First-principles data

[DFT-PBEsol] PtGeSeTe in P4/mmm: lowest zone-centre optic mode frequency (negative when imaginary) = -76.62 cm⁻¹
[PBE+D3(BJ)] BeHgZn2Te4 in C2, +2.4% biaxial strain in the (001) plane, other dimensions held: hole eff. mass (directional harmonic avg.) = 0.181 m_e, strain-induced change in total energy = 11.81 meV/atom, direction-averaged in-plane stress σip (positive for tension) = 2.431 GPa
[PET-OMat-S (machine-learned potential)] AuPO2 in R-3m: second-order elastic constant C44 = 20.90 GPa, polycrystalline Poisson's ratio ν (Hill average) = 0.381, polycrystalline longitudinal sound velocity = 4.322 km s⁻¹, polycrystalline transverse sound velocity = 1.896 km s⁻¹, θD from the mean sound velocity = 268.5 K
[MACE-MPA-0 (machine-learned potential)] ZnIn2GeO6 in P-6m2: second-order elastic constant C44 = 56.67 GPa, polycrystalline Poisson's ratio ν (Hill average) = 0.343, polycrystalline longitudinal sound velocity = 5.208 km s⁻¹, polycrystalline transverse sound velocity = 2.548 km s⁻¹, θD from the mean sound velocity = 367.2 K